Calculated properties

optB86b-vdW on r2SCAN geometries gives Ni migration by the vacancy mechanism in RuSi in Pm-3m (on Ru's site, paired with a vacancy of Ru) (remark: the same calculation in r2SCAN missed its lab check; an upper bound) a diffusion activation energy at constant vacancy concentration of 3.18 eV. rev-vdW-DF2 predicts that CH2CCH2 on CH3C/Ir(111) at a precoverage of 6.2 CH3C/nm² (1.61 nm² of surface per periodic cell) has a net atoms-in-molecules (AIM) charge of the adsorbate of -0.32 e, a ΔΦ (after minus before adsorption) of -0.12 eV and a top harmonic vibrational frequency of the adsorbed species of 3041 cm⁻¹. r2SCAN+rVV10//rev-vdW-DF2 gives SiH4* dissociation into SiH3* and H* on the Si-terminated (112) surface of tetragonal MoSi2 with 6.5 preadsorbed Br atoms per nm² (1.24 nm² of surface per periodic cell) (remark: the same calculation in rev-vdW-DF2 missed its lab check on clean surfaces' barriers; the surface itself rearranges; the layer has a lower arrangement that the search missed; the layer rearranges into a higher form than its reference, and a lower one may exist) an activation energy from the adsorbed reactant of 0.51 eV. DD-PBE0 on HSE06 geometries predicts that the Si–H complex (Si_Hf–H_i) in ordered Hf0.5Zr0.5O2 in Pc, #7 (polar orthorhombic phase, Hf and Zr in alternate (001) planes, charge 0, spin 1/2, about C1 symmetry, nucleus: O with 1 Si at 1.64 Å, 1 Hf at 2.12 Å and 1 Zr at 2.26 Å, 1.64 Å from the atom with the most spin) (remark: this charge is never the stable one) has a ¹⁷O A_iso of -26.5 MHz, an anisotropic ¹⁷O hyperfine coupling constant b (A∥ = a + 2b) of -5.77 MHz, a nuclear quadrupole coupling constant of ¹⁷O of 3.17 MHz and an integrated spin magnetization in the atom's Voronoi volume of 0.033 electrons.